Calculated properties

compound  symmetry  functional  remark  result  expt.
monoclinic Li₂B₂Se₅  C2/c  r2SCAN shifted to the HSE06 gap  -  RI (long-wavelength limit) 2.54; high-frequency dielectric constant 6.46; real refractive index (589 nm) 2.73; optical anisotropy Δn in the long-wavelength limit 0.280; 589 nm birefringence 0.408; direct absorption edge (α = 1 μm⁻¹) 2.81 eV  -
rhombohedral silver bismuth diselenide  -  r2SCAN shifted to the HSE06 gap + SOC  -  RI (long-wavelength limit) 4.71; high-frequency dielectric constant 22.1; real refractive index (589 nm) 6.03; optical anisotropy Δn in the long-wavelength limit 0.282; 589 nm birefringence 0.380; direct absorption edge (α = 1 μm⁻¹) 1.01 eV  -
orthorhombic Li₂MgSiSe₄  Pmn2₁  r2SCAN shifted to the HSE06 gap  -  RI (long-wavelength limit) 2.15; high-frequency dielectric constant 4.63; real refractive index (589 nm) 2.24; optical anisotropy Δn in the long-wavelength limit 0.014; 589 nm birefringence 0.017; Abbe number (ν_d) 18  -
trigonal CsPbPuI₆  P312  r2SCAN+rVV10 shifted to the HSE06 gap  -  RI (long-wavelength limit) 1.90; high-frequency dielectric constant 3.61; real refractive index (589 nm) 1.96; optical anisotropy Δn in the long-wavelength limit 0.019; 589 nm birefringence 0.025; Abbe number (ν_d) 22  -
C3H4N6O4  Pna21  r2SCAN+rVV10 shifted to the HSE06 gap  -  RI (long-wavelength limit) 2.03; high-frequency dielectric constant 4.14; real refractive index (589 nm) 2.37; optical anisotropy Δn in the long-wavelength limit 0.196; 589 nm birefringence 0.499; direct absorption edge (α = 1 μm⁻¹) 2.55 eV  -
monoclinic KMnInCl₄  P2₁/m  r2SCAN+U+rVV10 shifted to the HSE06 gap  -  RI (long-wavelength limit) 1.82; high-frequency dielectric constant 3.32; real refractive index (589 nm) 1.87; optical anisotropy Δn in the long-wavelength limit 0.049; 589 nm birefringence 0.055; Abbe number (ν_d) 22  -
triclinic KNaCuBr₄  P1̄  r2SCAN+rVV10 shifted to the HSE06 gap  -  RI (long-wavelength limit) 2.05; high-frequency dielectric constant 4.21; real refractive index (589 nm) 2.27; optical anisotropy Δn in the long-wavelength limit 0.576; 589 nm birefringence 1.223; direct absorption edge (α = 1 μm⁻¹) 1.86 eV  -
LaTeI  Pmmn  r2SCAN+rVV10 shifted to the HSE06 gap  -  RI (long-wavelength limit) 2.41; high-frequency dielectric constant 5.79; real refractive index (589 nm) 2.66; optical anisotropy Δn in the long-wavelength limit 0.198; 589 nm birefringence 0.347; direct absorption edge (α = 1 μm⁻¹) 2.87 eV  -
rhombohedral Cs₄CeY₃S₈  R3̄m  r2SCAN+rVV10 shifted to the HSE06 gap  -  RI (long-wavelength limit) 2.01; high-frequency dielectric constant 4.05; real refractive index (589 nm) 2.06; optical anisotropy Δn in the long-wavelength limit 0.046; 589 nm birefringence 0.054; direct absorption edge (α = 1 μm⁻¹) 5.06 eV  -
triclinic TlBi₂MnO₆  P1  r2SCAN+U shifted to the HSE06 gap  -  RI (long-wavelength limit) 2.41; high-frequency dielectric constant 5.81; real refractive index (589 nm) 2.59; optical anisotropy Δn in the long-wavelength limit 0.114; 589 nm birefringence 0.055; direct absorption edge (α = 1 μm⁻¹) 2.41 eV  -
monoclinic NaMgMnCl₆  C2/c  r2SCAN+U shifted to the HSE06 gap  -  RI (long-wavelength limit) 1.84; high-frequency dielectric constant 3.38; real refractive index (589 nm) 1.89; optical anisotropy Δn in the long-wavelength limit 0.237; 589 nm birefringence 0.415; direct absorption edge (α = 1 μm⁻¹) 1.88 eV  -
monoclinic CsCr₅Se₈  C2/m  r2SCAN shifted to the HSE06 gap  -  RI (long-wavelength limit) 3.29; high-frequency dielectric constant 10.8; real refractive index (589 nm) 3.26; optical anisotropy Δn in the long-wavelength limit 0.190; 589 nm birefringence 0.588; direct absorption edge (α = 1 μm⁻¹) 1.22 eV  -
orthorhombic Pr₃OsO₇  Cmcm  r2SCAN shifted to the HSE06 gap  -  RI (long-wavelength limit) 2.22; high-frequency dielectric constant 4.91; real refractive index (589 nm) 2.34; optical anisotropy Δn in the long-wavelength limit 0.093; 589 nm birefringence 0.185; direct absorption edge (α = 1 μm⁻¹) 2.62 eV  -
vacancy-ordered double perovskite rubidium hexabromoplatinate(IV)  Fm3̄m  r2SCAN+rVV10 shifted to the HSE06 gap  -  RI (long-wavelength limit) 2.11; high-frequency dielectric constant 4.45; real refractive index (589 nm) 2.29; direct absorption edge (α = 1 μm⁻¹) 2.73 eV; calculated E_onset − E_g 0.65 eV; direct absorption edge (α = 10 μm⁻¹) 2.89 eV  -
MgH4S2Cl2  C2/m  r2SCAN+rVV10 shifted to the HSE06 gap  -  RI (long-wavelength limit) 1.74; high-frequency dielectric constant 3.03; real refractive index (589 nm) 1.77; optical anisotropy Δn in the long-wavelength limit 0.093; 589 nm birefringence 0.098; Abbe number (ν_d) 40  -
Bi2O3  P63mc  r2SCAN shifted to the HSE06 gap  -  RI (long-wavelength limit) 2.59; high-frequency dielectric constant 6.73; real refractive index (589 nm) 2.77; optical anisotropy Δn in the long-wavelength limit 0.015; 589 nm birefringence 0.003; direct absorption edge (α = 1 μm⁻¹) 2.72 eV  Bi2O3 (monoclinic, P21/c): refractive index 2.45 (at 589 nm, only one index listed)
TlSc(CO3)2  C2/c  r2SCAN shifted to the HSE06 gap  -  RI (long-wavelength limit) 1.82; high-frequency dielectric constant 3.32; real refractive index (589 nm) 1.85; optical anisotropy Δn in the long-wavelength limit 0.148; 589 nm birefringence 0.156; Abbe number (ν_d) 36  -
Ag2HfS3  Cmce  r2SCAN shifted to the HSE06 gap  -  RI (long-wavelength limit) 2.88; high-frequency dielectric constant 8.27; real refractive index (589 nm) 3.28; optical anisotropy Δn in the long-wavelength limit 0.164; 589 nm birefringence 0.320; direct absorption edge (α = 1 μm⁻¹) 2.31 eV  -
cubic LiHoAuAl  F4̄3m  r2SCAN shifted to the HSE06 gap  4f levels left out  RI (long-wavelength limit) 4.39; high-frequency dielectric constant 19.3; real refractive index (589 nm) 4.13; direct absorption edge (α = 1 μm⁻¹) 1.46 eV; calculated E_onset − E_g 0.99 eV; direct absorption edge (α = 10 μm⁻¹) 1.50 eV  -
C10H8CdCl2N2  Pban  r2SCAN+rVV10 shifted to the HSE06 gap  -  RI (long-wavelength limit) 1.81; high-frequency dielectric constant 3.29; real refractive index (589 nm) 1.86; optical anisotropy Δn in the long-wavelength limit 0.322; 589 nm birefringence 0.368; Abbe number (ν_d) 24  -
triclinic Cu₂FeSbO₆  P1  r2SCAN+U shifted to the HSE06 gap  -  RI (long-wavelength limit) 2.23; high-frequency dielectric constant 4.99; real refractive index (589 nm) 2.37; optical anisotropy Δn in the long-wavelength limit 0.129; 589 nm birefringence 0.180; Abbe number (ν_d) 9.8  -
triclinic C₁₆H₁₆BrNO₂  P1̄  r2SCAN+rVV10 shifted to the HSE06 gap  -  RI (long-wavelength limit) 1.77; high-frequency dielectric constant 3.12; real refractive index (589 nm) 1.80; optical anisotropy Δn in the long-wavelength limit 0.211; 589 nm birefringence 0.241; Abbe number (ν_d) 28  -
triclinic C₁₃H₁₄O₂S₂  P1̄  r2SCAN+rVV10 shifted to the HSE06 gap  -  RI (long-wavelength limit) 1.85; high-frequency dielectric constant 3.44; real refractive index (589 nm) 1.93; optical anisotropy Δn in the long-wavelength limit 0.183; 589 nm birefringence 0.229; Abbe number (ν_d) 13  -
monoclinic FrTlSb  C2/m  r2SCAN+rVV10 shifted to the HSE06 gap  -  RI (long-wavelength limit) 3.65; high-frequency dielectric constant 13.3; real refractive index (589 nm) 3.18; optical anisotropy Δn in the long-wavelength limit 1.678; 589 nm birefringence 0.391; direct absorption edge (α = 1 μm⁻¹) 0.75 eV  -